First-principles data

[PET-OMat-S (machine-learned potential)] SnPb4SSe4 (C2/m): Hill-averaged shear modulus GH = 23.17 GPa, Hill Young's modulus EH = 59.60 GPa
[rev-vdW-DF2] FeBN2 (P-3m1), at 8 GPa (remark: doubtful): shortest Fe nearest-neighbour distance = 1.745 Å, d_max from Fe to its first coordination shell = 1.745 Å
[MACE-MPA-0 (machine-learned potential)] LuIn2GaO6 (R3): elastic stiffness constant C44 = 62.51 GPa, ν_VRH = 0.318, longitudinal sound velocity vl (polycrystalline) = 5.611 km/s, S-wave velocity of the polycrystalline material = 2.897 km/s, Debye temperature derived from elastic moduli = 416.7 K
[DFT (PBEsol)] NaLiB2F8 (Amm2), +0.5% biaxial strain in the (010) plane: d_max from B to its first coordination shell = 1.417 Å
[r2SCAN meta-GGA] orthorhombic KNbO3 (remark: doubtful): ⟨dNN⟩ = 2.073 Å
[r2SCAN meta-GGA] Ge3Si7 (Imm2), +1.5% biaxial strain in the (001) plane: volume = 21 A^3/atom
[DFT (PBE)] VTiCN (P4/mmm): volume = 9 A^3/atom
[r²SCAN+D3(BJ)] Tl4Ga4SSe7 (P3m1): D_calc = 6.426 g cm⁻³, ⟨dNN⟩ = 2.566 Å, lattice parameter a = 3.899 Å, unit-cell edge length c = 33.00 Å, mean bond length between the Tl site and its 4 nearest neighbours = 2.709 Å
[PET-OMAD-S (machine-learned potential)] Hg2Zn3S4Se (R3m): volume = 22 A^3/atom
[rSCAN] SbTaO4 (Pmn2_1) (remark: doubtful): mh* (harmonic average over directions) = 2.124 m0
[DFT-LDA] 1T-PdTe2, at 2 GPa: calculated bandgap = 0.0 eV; vs measured: PdTe2 (C6, P-3m1) at ambient pressure: band gap 0 eV (a metal, no gap)
[HSE06 hybrid DFT] W2Te3S, freestanding sheet, +3% biaxial strain in its plane (remark: doubtful): ionization energy = 5.5 eV